Ti2CrAg [P4/mmm] | r2SCAN meta-GGA | lattice constant a: 3.056 Å | lattice constant c: 6.611 Å
tin platinum selenide (Sn2PtSe6) [C2/m, no. 12] | r2SCAN+rVV10 | lattice constant a: 13.71 Å | lattice constant b: 3.794 Å | lattice constant c: 8.802 Å